{"compound": "HfZrO4", "space_group": "Pc", "system": "vacancy of O next to a vacancy of O, on the O site with 2 Hf + 2 Zr neighbours at a mean 2.19 Å and the O site with 2 Hf + 2 Zr neighbours at a mean 2.19 Å, net spin 0 μB at charge 0 and 1 μB at charge -1, in a metastable form at charge 0", "method": "HISS", "remark": "one charge is never the lowest (negative U); such values missed their lab check", "vertical emission energy for radiative capture of an electron by the defect in charge state 0 [eV]": 0.10, "vertical electron photoionization energy of the defect in charge state -1 [eV]": 1.60}
{"compound": "gas-phase oxidative addition Rh(EtCp) + CH3CH2I → Rh(C2H5)(EtCp)I", "method": "PBE0-D3(BJ)//ωB97X-D3(BJ)", "remark": "the same calculation in ωB97M-V missed its lab check on activation energies; backside and radical paths weren't searched", "activation enthalpy ΔH‡ at 298 K for the triplet pathway from isolated reactants [kJ/mol]": -66.9}
{"compound": "the aqueous oxidation of the Ge-H bond of Ge(SiH3)(OH)2-H (a cluster model of SiGe) by H2O2", "system": "3 further explicit waters, etchant at 1 mol/L, multistep oxidation", "method": "ωB97M-V/SMD//B3LYP-D4", "remark": "this method missed its lab check; ωB97M-V's barriers for Ge and SiGe are far above those from measured etch rates", "in vacuo electronic energy contribution to the free energy of activation at 25 °C [kJ/mol]": 28.6, "solvation contribution to the Gibbs free energy of activation (implicit solvent, 25 °C) [kJ/mol]": 61.9, "zero-point component ΔE_ZPE of the Gibbs activation energy at 25 °C [kJ/mol]": 2.4, "thermal enthalpy part of the Gibbs energy barrier at 25 °C [kJ/mol]": -2.7, "entropic contribution (−TΔS‡) to the Gibbs free energy of activation at 25 °C [kJ/mol]": 58.3}
{"compound": "reaction Zr(CH3O)(MeCp)2(CH3)* → Zr(CH3O)(MeCp)2(CH2)* + H* on Al-terminated D023-ZrAl3(110)", "method": "optB88-vdW//rev-vdW-DF2", "remark": "the same calculation in rev-vdW-DF2 missed its lab check", "forward barrier Ea,fwd, referenced to the adsorbed reactant [eV]": 0.72, "transition-state energy relative to the gas-phase reactant [eV]": -0.75}